DFT results

- Co3Ge7 (space group Im-3m, No. 229): r²SCAN magnetic moment per atom 0.00 Bohr magnetons per atom
- Ba2ZnP2 (space group Ibam, No. 72): r²SCAN density 4.65 g/cm^3, energy above the lowest-energy combination of other phases -53 meV/atom, atomization energy per atom 3.57 eV per atom
- orthorhombic TmVO3: r²SCAN+U (remark: 4f moments left out) highest magnetic moment on any atom 1.46 μB, μ_0M_s 0.00 T, ferromagnetic stabilization energy relative to the lowest competing magnetic order -26 meV per magnetic atom; vs observed: ordered moment 3 μB (distorted perovskite, for Tm, 4.2 K, neutron diffraction)
- ReCoCu2AuGe (space group P1): r²SCAN (remark: the magnetic order is undecided) highest magnetic moment on any atom 0.65 μB, μ_0M_s 0.01 T, magnitude of the spin polarisation of the Fermi-level density of states 4 %, ferromagnetic stabilization energy relative to the lowest competing magnetic order 0.0 meV per magnetic atom
- GaReI6 (space group P-1, No. 2): r²SCAN+rVV10 mean atomic volume 42.2 Å3/atom
- La2MgGeO6 (space group Cc, No. 9), (221) surface: r²SCAN surface energy per unit area 1.27 J m-2
- CaMnBeAs2 (space group P3m1, No. 156): HSE06 calculated bandgap energy 1.46 eV
- MnF3 (space group I41/a, No. 88), start: HSE06: DFT (HSE06) E_g (HSE06 starting point for G₀W₀) 2.59 eV